DFT results

KGdSe2 (R-3m) was studied in PBEsol, where its hole mass (harmonic mean over directions) equals 0.380 m_e and its largest spin moment on one atom equals 6.775 μB.

Within PBEsol, tetragonal Ba₂ZrTiO₆ (barium zirconium titanium oxide) (P4/mmm) (1:1 superlattice) (remark: doubtful) is found to have a hole mass (harmonic mean over directions) of 1.245 m_e.

Within mBJ, trigonal MgYCuAs₂ (magnesium yttrium copper arsenide) (P3m1) is found to have a hole mass (harmonic mean over directions) of 0.287 m_e.

NbCoSi (F-43m) was studied in r2SCAN, where its hole mass (harmonic mean over directions) equals 0.553 m_e, its shear modulus (Hill average) equals 117.8 GPa, its Young's modulus (Hill average) equals 297.3 GPa, its elastic constant C11 equals 367.0 GPa, its elastic constant C12 equals 128.9 GPa and its elastic constant C44 equals 117.0 GPa.

Within r2SCAN, tetragonal ScInN₂ (scandium indium nitride) (P-42₁m) (2:2 superlattice) (remark: doubtful) is found to have a hole mass (harmonic mean over directions) of 1.694 m_e.

Within HISS, monoclinic Ag₂ScAlO₄ (silver scandium aluminum oxide) (P2/m) (3:3 superlattice) is found to have a hole mass (harmonic mean over directions) of 1.332 m_e.

SnSeS (P3m1) (4 + 4 superlattice) was studied in HSE06+D3, where its hole mass (harmonic mean over directions) equals 0.528 m_e.

CaSnO3 (Cmcm) was studied in r2SCAN (remark: doubtful), where its hole mass (harmonic mean over directions) equals 1.368 m_e.

monoclinic KInSb (potassium indium antimonide) (C2/m) was studied in HSE06, where its hole mass (harmonic mean over directions) equals 0.493 m_e.

Within LDA, PbTlSeBr (R3m) is found to have a hole mass (harmonic mean over directions) of 0.398 m_e.

Within PBEsol+D3(BJ), hexagonal BaHOBr (P6₃mc) (remark: doubtful) is found to have a hole mass (harmonic mean over directions) of 1.863 m_e.

Within PBEsol, tetragonal MgHgCd₂Se₄ (magnesium mercury cadmium selenide) (I-4) (1:1 superlattice) is found to have a hole mass (harmonic mean over directions) of 0.173 m_e.

monoclinic Ba₂SrMgSe₄ (barium strontium magnesium selenide) (P2/m) was studied in PBEsol, where its hole mass (harmonic mean over directions) equals 0.383 m_e.

Within LDA, orthorhombic SrTiO₃ (strontium titanium oxide) (Amm2) (remark: doubtful) is found to have a hole mass (harmonic mean over directions) of 1.110 m_e.

tetragonal CsSrSb (cesium strontium antimonide) (P4/nmm) was studied in mBJ, where its hole mass (harmonic mean over directions) equals 1.379 m_e.

Within vdW-DF2, tetragonal Al₂Te₃ (aluminum telluride) (I4₁md) is found to have a hole mass (harmonic mean over directions) of 0.441 m_e.

Within r2SCAN, monoclinic RbAlAs (rubidium aluminum arsenide) (C2/m) is found to have a hole mass (harmonic mean over directions) of 0.437 m_e.

tetragonal CuAgSc₂S₄ (copper silver scandium sulfide) (I-4) (1:1 superlattice) was studied in TASK (remark: doubtful), where its hole mass (harmonic mean over directions) equals 1.933 m_e.

Within r2SCAN, monoclinic ZnMg₃SeSTe₂ (Pm) (2:2 superlattice) is found to have a hole mass (harmonic mean over directions) of 0.529 m_e.

cubic NbIrSi (niobium iridium silicide) (F-43m) was studied in r2SCAN (remark: doubtful), where its hole mass (harmonic mean over directions) equals 0.675 m_e.

monoclinic InSeH (Pm) was studied in r2SCAN+D3(BJ), where its hole mass (harmonic mean over directions) equals 2.380 m_e.

LaScAg2Cd2P4 (P3m1) (1 + 1 superlattice) was studied in r2SCAN, where its hole mass (harmonic mean over directions) equals 0.222 m_e.

Within optB88-vdW, trigonal K₆OS₂ (P-3m1) (remark: doubtful) is found to have a hole mass (harmonic mean over directions) of 1.674 m_e.

trigonal GdInO₃ (gadolinium indium oxide) (P-3m1) (2:2 superlattice) was studied in PBEsol+SOC (remark: doubtful), where its hole mass (harmonic mean over directions) equals 0.807 m_e.